Simulation summary

Cd2ZnSe3 (space group Cc, #9)
functional: r2SCAN
mean distance from the Zn site to its 4 nearest neighbours: 2.465 Å

TiSi3C4 (space group Pmm2, #25), +1% biaxial strain in the (001) plane, other dimensions held
functional: r2SCAN+D3(BJ)-ATM
lowest optical phonon at the zone centre (negative if imaginary): 207.7 cm⁻¹
mean electronic relative permittivity: 9.198
long-wavelength refractive index (mean over directions): 3.033

hexagonal VB2
functional: r2SCAN
density of states within about 0.2 eV of the Fermi level: 0.383 states/eV per atom
mean Fermi velocity: 5.097 10⁵ m/s

Ni5SiAs (space group P4/mmm)
functional: HSEsol
density of states within about 0.2 eV of the Fermi level: 0.371 states/eV per atom